Compound	Space group	Case	Method	Result
CuO₄Y₂	No. 139	at the lattice parameters of Ce₂CuO₄	PBEsol+SOC	density of states within about 0.2 eV of the Fermi level 0.106 states/eV per atom
antiperovskite HLi₃Se	-	(111) in-plane biaxial strain of +1%	PET-OMat-S+D3(BJ) (machine-learned potential)	volume 11 Å³ per atom